Calculated properties

hybrid DFT (HSE06) predicts that (001)-oriented MoSi2 contact on (110)-oriented silicon, with aluminum substituted for silicon at the interface (1.59×10¹⁴ per cm²) (remark: an idealized interface; the same calculation in r2SCAN failed its lab check) has a Schottky barrier height for electrons, φBn of 0.68 eV and a ΦBp of 0.47 eV.
r2SCAN+rVV10 with HSE06 band edges predicts that SnSe2(0001) with a V6C5(0001) overlayer (remark: this method failed a lab check: a barrier's change between two metals on one substrate) has a φBn of 0.26 eV and a φBp of 1.01 eV.
r2SCAN+rVV10 with HSE06 band edges gives Cu2SnS3(010) with a ZrRu(110) overlayer (remark: this method failed a lab check: a barrier's change between two metals on one substrate) a φBn of -0.25 eV and a φBp of 0.85 eV.
r2SCAN with HSE06 band edges gives the Sc3FeC4/AlGaN2(10-10) interface (remark: this method failed its lab check) a φBn of 1.88 eV and a φBp of 2.30 eV.
r2SCAN with HSE06 band edges predicts that AuIn2 on SiGe(001) (remark: this method failed its lab check) has a φBn of 0.80 eV and a φBp of 0.23 eV.
r2SCAN+rVV10 with HSE06 band edges predicts that Cu(111)/orthorhombic perovskite-type SrSnO3(001) has a φBn of 0.28 eV.
r2SCAN+rVV10 with HSE06 band edges predicts that BaSrTi2O6(110) [perovskite (100)] with a fcc Co(100) overlayer (remark: this method failed a lab check: a barrier's change between two metals on one substrate) has a φBn of 0.38 eV and a φBp of 2.92 eV.
r2SCAN with HSE06 band edges predicts that the Ir2Si/Si(100) interface, with Ge segregation (remark: this method failed its lab check) has a φBn of 0.67 eV and a φBp of 0.45 eV.
r2SCAN with HSE06 band edges predicts that the Ti/3C-SiC(110) interface (remark: this method failed its lab check) has a φBn of 0.15 eV and a φBp of 2.07 eV. When Ti on SiC (3C) is measured, the Schottky barrier for electrons is 0.53 eV (n-type, as-deposited contact). When Ti on SiC (4H) is measured, the Schottky barrier for holes is 1.94 eV (1.2e+16 carriers per cm³, 300 K, p-type, I-V).
r2SCAN with hybrid band edges gives a film of amorphous Ge0.6Al0.4O1.31N0.33 on 4H-SiC (remark: a learned potential made the glass; this method failed a lab check: barrier for electrons) a ΔEc (Ge0.6Al0.4O1.31N0.33 minus 4H-SiC) of 0.278 eV.
r2SCAN with HSE06 band edges predicts that PtSi on Ga2AsSb(001) (remark: this method failed a lab check: a barrier's change between two contacts on one III–V crystal; this method failed a lab check: a barrier's change between two nitrides or other such compounds on Si or Ge) has a φBn of 0.17 eV and a φBp of 0.24 eV.
r2SCAN with HSE06 band edges gives the CaSi2/6H-SiC(0001) interface (remark: this method failed its lab check) a φBn of 0.75 eV and a φBp of 2.16 eV.
r2SCAN+rVV10 with HSE06 band edges predicts that Pt(111)/rock salt-type CaO(110) has a φBn of 2.82 eV.
r2SCAN+rVV10 with HSE06 band edges predicts that TiO2(101) (P42/mnm) with a LaCd(111) overlayer (remark: this method failed a lab check: a barrier's change between two metals on one substrate) has a φBn of 0.44 eV and a φBp of 2.93 eV.
r2SCAN+rVV10 with HSE06 band edges predicts that MgB7(011) with a SrSn2As2(0001) overlayer (remark: this method failed a lab check: a barrier's change between two metals on one substrate) has a φBn of 1.34 eV and a φBp of 0.81 eV.
r2SCAN with HSE06 band edges predicts that the CuSe2/AlGaN2(000-1) interface (remark: this method failed its lab check) has a φBn of 3.30 eV and a φBp of 0.88 eV.
r2SCAN+rVV10 with HSE06 band edges predicts that Co(0001)/orthorhombic perovskite-type LaGaO3(120) (remark: the interface didn't stay intact) has a φBn of 2.23 eV.
r2SCAN with HSE06 band edges gives Ti2AlC on Si(111) (remark: this method failed its lab check) a φBn of 0.09 eV and a φBp of 1.03 eV.
r2SCAN+rVV10 with HSE06 band edges gives InGaSb2(112) [zincblende (110)] with a Th(110) overlayer (remark: this method failed a lab check: a barrier's change between two metals on one substrate) a φBn of -0.03 eV and a φBp of 0.14 eV.
r2SCAN+rVV10 with HSE06 band edges predicts that Rh(111) on In2O3(0001) (corundum structure) has a φBn of 0.23 eV.
r2SCAN with HSE06 band edges predicts that the Mg/ZnSe(001) interface (remark: this method failed a lab check: a barrier's change between two contacts on one III–V crystal; this method failed a lab check: a barrier's change between two nitrides or other such compounds on Si or Ge) has a φBn of 0.65 eV and a φBp of 1.64 eV. Experimentally, Mg on ZnSe has a Schottky barrier for electrons of 0.7 eV (300 K, vacuum cleaved, photoresponse).
r2SCAN with HSE06 band edges gives the Sc3CoC4/c-BN(110) interface (remark: this method failed its lab check) a φBn of 2.53 eV and a φBp of 3.25 eV.
r2SCAN with HSE06 band edges predicts that the ZrNi/N-terminated diamond(110) interface (remark: this method failed its lab check) has a φBn of 2.56 eV and a φBp of 2.74 eV.
r2SCAN with HSE06 band edges predicts that the TaRu/CdTe(001) interface (remark: this method failed its lab check) has a φBn of 0.47 eV and a φBp of 0.77 eV.
r2SCAN with HSE06 band edges predicts that the WC/β-Ga2O3(100) interface (remark: this method failed its lab check) has a φBn of 0.33 eV and a φBp of 3.86 eV.
r2SCAN+rVV10 with HSE06 band edges gives SiGe(110) with a Zr5Ge3(10-10) overlayer (remark: this method failed a lab check: a barrier's change between two metals on one substrate) a φBn of 0.68 eV and a φBp of 0.33 eV.
r2SCAN with HSE06 band edges gives the Os/Cd2SeTe(001) interface (remark: this method failed a lab check: a barrier's change between two contacts on one III–V crystal; this method failed a lab check: a barrier's change between two nitrides or other such compounds on Si or Ge) a φBn of 0.13 eV and a φBp of 0.97 eV.
r2SCAN+rVV10 with HSE06 band edges gives CaTe(100) with a HfTe3(001) overlayer (remark: this method failed a lab check: a barrier's change between two metals on one substrate) a φBn of 2.13 eV and a φBp of -0.10 eV.
r2SCAN+rVV10 with HSE06 band edges gives MgSe2(110) with a Ni(111) overlayer (remark: this method failed a lab check: a barrier's change between two metals on one substrate) a φBn of 1.48 eV and a φBp of 1.19 eV.
r2SCAN with HSE06 band edges predicts that the TiN/6H-SiC(000-1) interface (remark: this method failed its lab check) has a φBn of 0.14 eV and a φBp of 2.77 eV.
r2SCAN with HSE06 band edges predicts that Pd2B on InGaAs2(001) (remark: this method failed its lab check) has a φBn of 0.06 eV and a φBp of 0.46 eV.
r2SCAN+rVV10 with HSE06 band edges gives PrBr3(10-10) with a NiAl(110) overlayer (remark: this method failed a lab check: a barrier's change between two metals on one substrate; 4f levels left out) a φBn of 1.00 eV and a φBp of 3.31 eV.